DFT results

At the r2SCAN level, Sr3Ca2Cu (Immm) shows a mean Bader basin volume (Sr) of 31.6 Å³, a mean Bader basin volume (Ca) of 61.1 Å³ and a mean Bader basin volume (Cu) of 48.7 Å³.
According to r2SCAN, monoclinic Ru2Sr2BP2 (#12) has a mean Bader basin volume (Sr) of 18.6 Å³, a mean Bader basin volume (Ru) of 19.7 Å³, a mean Bader basin volume (B) of 13.1 Å³ and a mean Bader basin volume (P) of 23.6 Å³.
According to r2SCAN+U, orthorhombic MnO2 (manganese dioxide) (#60) has a mean Bader basin volume (Mn) of 6.6 Å³ and a mean Bader basin volume (O) of 10.4 Å³.
According to r2SCAN, PdRhTeO6 (P-31c) has a mean Bader basin volume (Pd) of 13.4 Å³, a mean Bader basin volume (Rh) of 11.1 Å³, a mean Bader basin volume (Te) of 8.9 Å³ and a mean Bader basin volume (O) of 11.4 Å³.
According to r2SCAN+rVV10, tetragonal In5AuSe8 (#111) has a mean Bader basin volume (Au) of 27.2 Å³, a mean Bader basin volume (In) of 21.0 Å³ and a mean Bader basin volume (Se) of 32.4 Å³.
At the r2SCAN+rVV10 level, orthorhombic Sn2SrO3 (#54) shows a mean Bader basin volume (Sr) of 17.3 Å³, a mean Bader basin volume (Sn) of 31.1 Å³ and a mean Bader basin volume (O) of 17.0 Å³.
According to r2SCAN, Sr2Rh2Al3 (C2/m) has a mean Bader basin volume (Sr) of 20.3 Å³, a mean Bader basin volume (Rh) of 34.0 Å³ and a mean Bader basin volume (Al) of 14.7 Å³.
At the r2SCAN level, Sr2AgZn4Ga3 (P-4m2) shows a mean Bader basin volume (Sr) of 19.3 Å³, a mean Bader basin volume (Ag) of 22.9 Å³, a mean Bader basin volume (Zn) of 19.1 Å³ and a mean Bader basin volume (Ga) of 22.5 Å³.
According to r2SCAN, trigonal AlCo3Fe5Nb3 (#156) has a mean Bader basin volume (Nb) of 14.6 Å³, a mean Bader basin volume (Fe) of 12.9 Å³, a mean Bader basin volume (Co) of 12.9 Å³ and a mean Bader basin volume (Al) of 10.2 Å³.
According to r2SCAN, monoclinic Be2FrF5 (#5) has a mean Bader basin volume (Fr) of 41.4 Å³, a mean Bader basin volume (Be) of 1.3 Å³ and a mean Bader basin volume (F) of 16.8 Å³.
According to r2SCAN, Sc6AsS5 (C2/m) has a mean Bader basin volume (Sc) of 10.8 Å³, a mean Bader basin volume (As) of 28.2 Å³ and a mean Bader basin volume (S) of 25.0 Å³.
At the r2SCAN level, CsLaW2O8 (C2/c) shows a mean Bader basin volume (Cs) of 30.2 Å³, a mean Bader basin volume (La) of 18.2 Å³, a mean Bader basin volume (W) of 9.3 Å³ and a mean Bader basin volume (O) of 13.8 Å³.
At the r2SCAN level, tetragonal Pt2RhY (#123) shows a mean Bader basin volume (Y) of 12.2 Å³, a mean Bader basin volume (Rh) of 16.8 Å³ and a mean Bader basin volume (Pt) of 19.2 Å³.
At the r2SCAN+rVV10 level, monoclinic NbTi2Se6 (#12) shows a mean Bader basin volume (Ti) of 9.5 Å³, a mean Bader basin volume (Nb) of 13.3 Å³ and a mean Bader basin volume (Se) of 28.6 Å³.
According to r2SCAN, tetragonal AuFeSc2C (#123) has a mean Bader basin volume (Sc) of 10.4 Å³, a mean Bader basin volume (Fe) of 14.3 Å³, a mean Bader basin volume (Au) of 29.2 Å³ and a mean Bader basin volume (C) of 13.4 Å³.
According to r2SCAN, orthorhombic Rh2S3 (rhodium sesquisulfide) (#60) has a mean Bader basin volume (Rh) of 14.0 Å³ and a mean Bader basin volume (S) of 16.9 Å³.